Calculated properties

Compound	Space group	Case	Theory	Remark	Result
amorphous In-Zn oxide (In:Zn = 1:1)	-	O atom (bonded to 3 In; 3.80 Å from the defect) at an O vacancy with one H 2.2 Å away (charge -1; as H on metal; the missing O was bonded to 2 In and 1 Zn; the metals nearest to the vacant site are In at 1.6 Å, In at 1.8 Å, Zn at 2.3 Å, In at 3.2 Å and In at 3.3 Å)	HSE06 on r2SCAN geometries	such values missed their lab check; a learned potential made the glass; the structure isn't a minimum in HSE06; it may ionize in a larger cell; metals trap two of the electrons, and in HSE06 such forms are almost never as stable as charge +1	¹⁷O quadrupole coupling constant (C_Q) 5.77 MHz
a parallel bilayer of GaSe-type AlTe in AbbA BccB stacking	-	sites lettered from the bottom, anions in capitals	HSE06 on r2SCAN+rVV10 geometries	not checked against measurements	site-averaged interlayer electrostatic potential difference φ$_{upper}$ − φ$_{lower}$ -20.5 mV
gaseous AlCl3(thf)	-	name: trichloro(tetrahydrofuran)aluminium	G0W0@ωB97X-D3(BJ)//ωB97X-D3(BJ)	not checked against measurements	binding energy of occupied level 20 counted down from the HOMO, degenerate levels counted once 24.4 eV; binding energy of occupied level 21 counted down from the HOMO, degenerate levels counted once 25.2 eV; binding energy of occupied level 22 counted down from the HOMO, degenerate levels counted once 26.5 eV; binding energy of occupied level 23 counted down from the HOMO, degenerate levels counted once 33.9 eV
amorphous In-Ga-Zn oxide (In:Ga:Zn = 3:1:1)	-	O atom (bonded to 4 In; 2.93 Å from the defect) at interstitial H (charge -1; as H on metal; nearest metals Zn at 1.9 Å, In at 1.9 Å, In at 2.1 Å, In at 3.1 Å and In at 3.2 Å)	DFT (r2SCAN)	not checked against measurements; a learned potential made the glass; usually not the lowest form at this charge; includes a lasting rearrangement of the glass; without the cell's charged background, about 0.2 eV higher per unit of positive charge; with the core hole its sign may differ	initial-state ΔBE(O 1s) vs. the O mean in the defect-free film 0.00 eV; initial-state O 1s core-level binding energy shift relative to the same atom in the defect-free structure -0.11 eV
gaseous W(O)Me2	-	name: dimethyloxotungsten	G0W0@ωB97X-D3(BJ)//ωB97X-D3(BJ)	not checked against measurements; a ground state's spin is unsure	binding energy of occupied level 1 counted down from the HOMO, degenerate levels counted once 8.2 eV; binding energy of occupied level 2 counted down from the HOMO, degenerate levels counted once 9.0 eV; binding energy of occupied level 3 counted down from the HOMO, degenerate levels counted once 10.0 eV; binding energy of occupied level 4 counted down from the HOMO, degenerate levels counted once 11.3 eV; binding energy of occupied level 5 counted down from the HOMO, degenerate levels counted once 11.6 eV; binding energy of occupied level 6 counted down from the HOMO, degenerate levels counted once 12.7 eV
the transition state of the gas-phase protolysis Pt(CH3)2CpCl + HCl → Pt(CH3)CpCl2 + CH4	-	singlet path, step 1 of 2	ωB97X-D3(BJ)	-	absolute value of the imaginary frequency 475 cm-1; Pt–H distance for the extra bond between the two reactants 1.96 Å; Mayer bond order (MBO) of the additional Pt–H bond linking the reactants 0.16; sum of Hirshfeld atomic charges Σq over the fragment from reactant 1 0.47 e
outward diffusion of N at the Ru(10-10) surface	-	the most weakly bound atom of an adsorbed layer of 4.3 N atoms/nm² (3 per cell), with the others left on the surface, from its most stable site 2.15 to 4.3 Å deep to that up to 2.15 Å deep	rev-vdW-DF2	not checked against measurements	effective barrier for the overall process, ZPE not included 1.33 eV; ΔE$_{ZPE}$ (transition state minus initial state) 0 eV; attempt frequency at 300 °C 5.9e+12 s⁻¹
SiCl4 adsorbed on Si-terminated tetragonal WSi2(112) precovered with 4.8 Cl per nm²	-	1.24 nm² cell	optB88-vdW//rev-vdW-DF2	the same calculation in rev-vdW-DF2 missed its lab check on clean surfaces	adsorption energy ΔE$_{ads}$ (exothermic negative) -0.37 eV; shift in adsorption energy vs. the clean surface (positive if weaker) 0.15 eV
transition state of the gas-phase ligand exchange MoCp2Cl2 + SiH3N(CH3)2 → Mo(N(CH3)2)Cp2Cl + SiH3Cl	-	singlet channel, step 2 out of 2	ωB97X-D3(BJ)	-	silicon–chlorine distance for the bond that the reaction forms 2.26 Å; MBO of the Si–Cl bond that forms in the reaction 0.80
Si vacancy near the SiO$_2$/relaxed Si$_{0.75}$Ge$_{0.25}$(001) interface	-	1.2 Å into the Si0.75Ge0.25 from interface 1, at a site bonded to 1 Ge + 1 O + 2 Si	hybrid DFT (HSE06)	one site in one model; includes a wider rearrangement of the stack; its rebonding leaves an atom further out short of a bond; not converged with the cell's size; this method missed its lab check	vertical CTL from q = -2 to q = -1 with respect to the Si$_{0.75}$Ge$_{0.25}$ VBM 0.61 eV; E$_{rel}$ (q: -2 → -1, after the vertical transition) 0.37 eV; ΔQ between the relaxed geometries of charge states -1 and -2 2.8 amu^½ Å
hydroxylated m-HfO$_2$(-111) with 2.3 terminal and 2.3 bridging OH groups per nm²	-	band of the bend of OH bonded to two Hf (the 2nd highest in wavenumber of 3 such; one mode per cell) at the reacting site after the step O-H* + HfBr4 → O-HfBr3* + HBr, computational cell 1.3 nm² in area	rev-vdW-DF2	not checked against measurements; the product may have lower forms	infrared band strength per cell for out-of-plane polarisation 13 km/mol
amorphous In-Ga-Zn oxide (In:Ga:Zn = 2:3:1)	-	Ga atom (neighbours O at 1.83, 1.87, 1.93, 2.03 and 2.09 Å; nearest metal Ga at 3.01 Å; 2.85 Å from the defect) at interstitial H (charge +1; as a hydroxyl; nearest metals Ga at 2.6 Å, Ga at 2.6 Å, In at 2.7 Å, Zn at 2.8 Å and Ga at 2.8 Å)	HSE06 ΔSCF on r2SCAN geometries	not checked against measurements; a learned potential made the glass; includes a lasting rearrangement of the glass; without the cell's charged background, about 0.2 eV higher per unit of positive charge	core-electron binding energy shift ΔCEBE of Ga 2p from the Ga mean in the defect-free film 0.00 eV
gas-phase oxidative addition WCp2 + NH3 → WH(NH2)Cp2	-	-	transition-state theory with Eckart tunneling on PW6B95-D3(BJ)//ωB97X-D3(BJ)	the same calculation in ωB97M-V missed its lab check on rates; needs a change of spin, so may be far slower; another path, which needs no crossing of spins, may set the rate; may be far slower at low pressure; strong spin-orbit coupling is left out	log₁₀ k$_∞$ at 100 °C (singlet PES, k$_∞$ in cm³ molec⁻¹ s⁻¹) -17.2; log₁₀ k$_∞$ at 200 °C (singlet PES, k$_∞$ in cm³ molec⁻¹ s⁻¹) -16.5; log₁₀ k$_∞$ at 300 °C (singlet PES, k$_∞$ in cm³ molec⁻¹ s⁻¹) -15.9; log₁₀ k$_∞$ at 400 °C (singlet PES, k$_∞$ in cm³ molec⁻¹ s⁻¹) -15.5
bare anatase TiO2(101)	-	surface Ti atom (bonded to 5 O, and to O of the adsorbate; 0.9 Å below the adsorbate-free surface's top heavy atom; one of 2 alike) beside intact adsorbed acetylacetone (enol), coverage 0.86 per nm²	HSE06 ΔSCF on r2SCAN+rVV10 geometries	less sure, as electrons probably drifted into a level that the hole pulls down; less sure for a transition metal in a compound	ΔBE(Ti 2p3/2) vs. the substrate peak -0.17 eV
MgO	Fm-3m	B on Mg's site next to N on O's site, charge -1, spin 1/2, about Cs symmetry, nucleus: Mg with 5 O at 2.02 to 2.15 Å, 1 N at 2.09 Å and 1 B at 2.38 Å, 2.38 Å from the atom with the most spin	PBEsol on HSE06 geometries	this charge is never the stable one	C$_Q$(²⁵Mg) -6.73 MHz; net spin within the atom's Voronoi cell 0.012 electrons
gaseous LuBr	-	name: lutetium monobromide	binary-encounter-Bethe (BEB) theory on G0W0 levels//ωB97X-D3(BJ)	not checked against measurements	total electron ionization (EI) cross-section maximum 9.98 Å²; electron ionization (EI) cross-section peak energy 58 eV
the reaction BH3* → BH2* + H* on Mo(321) precovered with 1.8 acac per nm²	-	1.67 nm² cell, acac: acetylacetonate	rev-vdW-DF2	the layer has a lower arrangement that the search missed	B-H bond length in the transition state (breaking bond) 1.70 Å; rigid-slab imaginary frequency at the first-order saddle point, given as a positive number 537 cm-1; net Bader charge of the adsorbate at the transition state -0.96 e; zero-point energy correction to the forward activation energy -0.06 eV
diffusion of the pair of substitutional As and a vacancy on Si sites along the Σ11 (113)[1-10] symmetric tilt grain boundary in fluorite NiSi2	-	-	DFT-PBEsol	not checked against measurements	ΔE$_{seg}$ (reference: same defect in bulk NiSi$_2$, negative = segregation favored) -0.90 eV
amorphous In-Ga-Zn oxide (In:Ga:Zn = 4:1:1)	-	Ga atom (bonded to 5 O; 2.47 Å from the defect) at an O vacancy holding two H (charge 0; as two H on metals; the missing O was bonded to 3 In and 1 Zn; nearest metals In at 2.2 Å, Zn at 2.2 Å, In at 2.3 Å, In at 2.5 Å and Ga at 3.2 Å)	DFT (r2SCAN)	such values missed their lab check; a learned potential made the glass	⁷¹Ga QCC (C_Q) 20.2 MHz; electric field gradient asymmetry parameter 0.15
YAl$_3$N$_4$	Cm, #8	Au$_\text{Y}$, atomically ordered alloy	DFT (r2SCAN)	the spin is unsure	number of unpaired electrons in the +2 charge state 0.0; number of unpaired electrons in the 0 charge state 2; number of unpaired electrons in the -1 charge state 1; number of unpaired electrons in the -2 charge state 0.0; on-site magnetic moment of Au in the 0 charge state, integrated over the PAW sphere 0.49 μ_B; on-site magnetic moment of Au in the -1 charge state, integrated over the PAW sphere 0.25 μ_B
GaP	F-43m, #216	primary Ga recoil, coordination 4 P, 144-atom box, 0 K, recoil angle ≈3° to [100] and 53° to a PKA-to-neighbor bond vector, impact parameter b = 1.8 Å for P 4.2 Å ahead	r2SCAN molecular dynamics	-	peak displacement of the struck atom (18.8 eV recoil) 5.46 Å; peak displacement of the struck atom (20.6 eV recoil) 5.59 Å
reaction SiH3CH3* → CH3* + SiH3* on Si-terminated PtSi(011) (axes b < a < c) precovered with 4.4 PF3 per nm²	-	slab area 1.58 × 10⁻¹⁴ cm² per cell	harmonic transition-state theory on r2SCAN+rVV10//rev-vdW-DF2	the same calculation in rev-vdW-DF2 missed its lab check on clean surfaces' barriers; the layer rearranges into a lower form than its reference; counts from the reactant's rearranged layer; the search may have missed a lower arrangement of the layer	base-10 logarithm of the forward reaction rate constant in s⁻¹ at 200 °C -0.9; base-10 logarithm of the forward reaction rate constant in s⁻¹ at 300 °C 1.0; base-10 logarithm of the forward reaction rate constant in s⁻¹ at 400 °C 2.4
grain-boundary Al in bcc W, S3 (111)[1-10] symmetric tilt boundary	-	solute concentration at the boundary of 1 atom/0.70 nm²	DFT-PBEsol	only its sign in r2SCAN was checked against measurements	change in ideal work of separation per segregant atom, Rice-Wang thermodynamic model, segregant at its most favourable site on either fracture surface (negative if embrittling) -1.01 eV
cubic diamond (C)	-	(V$_\text{C}$ + Sn$_\text{C}$) complex, charge -1, spin 1/2, about C2h symmetry, nucleus: C with 3 C at 1.51 Å and 1 Sn at 2.08 Å, 2.84 Å from the atom with the most spin, mean of 2 alike	PBEsol on HSE06 geometries	not a gapped ground state in this method	isotropic ¹³C hyperfine coupling constant 15.6 MHz; axial component b of the carbon-13 hyperfine tensor (A∥ = a + 2b) 6.57 MHz; net spin within the atom's Voronoi cell 0.057 electrons
non-crystalline In-Ga oxide of metal composition In:Ga = 3:1	-	O atom (bonded to 2 In and 1 Ga; 3.63 Å from the defect) at an O vacancy (charge +2; the missing O was bonded to 3 In and 1 Ga; nearest metals Ga at 2.0 Å, In at 2.3 Å, In at 2.7 Å, In at 2.8 Å and In at 3.1 Å)	DFT (r2SCAN)	not checked against measurements; a learned potential made the glass; without the cell's charged background, about 0.2 eV higher per unit of positive charge; with the core hole its sign may differ	initial-state ΔBE(O 1s) vs. the O mean in the defect-free film 0.21 eV; initial-state O 1s core-level binding energy shift relative to the same atom in the defect-free structure 0.01 eV
ordered Hf$_{0.5}$Zr$_{0.5}$O$_2$	Pc, #7	(W$_\text{Hf}$ + C$_\text{O}$) complex, polar o-phase, (001) planes stacked Hf/Zr/Hf/Zr, q = 0, O site with 2 × d(Hf–O) of 2.04–2.13 Å and 1 × d(Zr–O) of 2.17 Å	DFT (r2SCAN)	-	Bader charge on a single Hf atom at 3.0 Å from the defect centre 2.59 e; Bader charge on a single O atom at 3.0 Å from the defect centre -1.32 e; Bader charge on a single O atom at 3.1 Å from the defect centre -1.32 e; Bader charge on a single O atom at 3.2 Å from the defect centre -1.32 e; Bader charge on a single O atom at 3.3 Å from the defect centre -1.32 e; Bader charge on a single O atom at 3.4 Å from the defect centre -1.34 e
FeSi-type RuSi	-	Pd$_\text{i}$	DD-RSH-CAM	this charge state isn't settled	nearest-neighbor Pd-Si distance (charge state +1) 2.14 Å; nearest-neighbor Pd-Si distance (charge state -2) 2.14 Å
aqueous silicon–hydrogen bond oxidation in the SiH(SiH$_3$)$_2$–H cluster model of Si with H$_2$O$_2$ as the oxidizer	-	microsolvated with 1 extra H2O, 1 mol·L⁻¹ etchant, oxidation in several steps	DLPNO-CCSD(T)/CBS//B3LYP-D4 plus ωB97M-V/SMD solvation	this method missed its lab check	complexation free energy at 25 °C (reactant complex minus separated reactants) 31.6 kJ/mol; Gibbs free energy change at 25 °C from the separated reactants to transition state 1 (Si-O bond-forming step) 152.2 kJ/mol; G$_{rel}$ of the intermediate (adduct, 25 °C, separated reactants as reference) 148.0 kJ/mol; ΔG‡ of TS2 measured from the separated reactants at 25 °C (H–O formation with Si–H and O–O scission) 161.7 kJ/mol; G$_{rel}$ of the product complex (25 °C, reference: infinitely separated reactants) -395.5 kJ/mol
(0001)-oriented β-Si$_3$N$_4$ with surface concentrations of 6.0 × 10¹⁴ NH$_2$/cm² and 6.0 × 10¹⁴ NH/cm²	-	Sb atom (in C4H10O2Sb; bonded to 2 O, and to N of the surface) of the adsorbed product of the step N-H* + Sb(OEt)3 → N-Sb(OEt)2* + EtOH, adsorbed at a surface density of 0.67 × 10¹⁴ per cm²	HSE06 ΔSCF on r2SCAN+rVV10 geometries	its lab check passed, but had no case like this; its calibration, in a metal, may not carry over; the product may have lower forms; less sure, as electrons probably drifted into a level that the hole pulls down	Sb 3d5/2 core ionization energy (relative to the vacuum level of the surface with no adsorbate, calibrated using one experimental peak) 534.17 eV
tetragonal polymorph of ZrO$_2$ (P42/nmc) with 3.12% of its cation sites taken by Si and 3.12% by Sn	-	σ = 0, single SQS configuration, Zr$_{30}$SiSnO$_{64}$	DFT (LDA)	not checked against measurements	shortest cell edge in the pseudocubic setting 5.025 Å; intermediate edge length of the pseudocubic cell 5.035 Å; long-axis lattice parameter of the pseudocubic cell 5.101 Å
non-crystalline In-Zn oxide of metal composition In:Zn = 1:3	-	O atom (bonded to 4 Zn; 2.90 Å from the defect) at an O vacancy (charge 0; the missing O was bonded to 1 In and 3 Zn; nearest metals Zn at 1.6 Å, Zn at 1.8 Å, Zn at 1.8 Å, In at 2.6 Å and Zn at 3.1 Å)	DFT (r2SCAN)	such values missed their lab check; a learned potential made the glass	¹⁷O quadrupole coupling constant (C_Q) 0.91 MHz; electric field gradient asymmetry parameter 0.64
rhodium incorporated at one Al lattice site 5.4 Å beneath the Al$_3$Ti(110) surface (Al-terminated)	-	-	RPBE on rescaled rev-vdW-DF2 geometries	the same calculation in rev-vdW-DF2 missed its lab check on pure metals	substitutional formation energy E$_{form}$ (Rh supplied by solid rhodium, Al removed to solid aluminum) -0.33 eV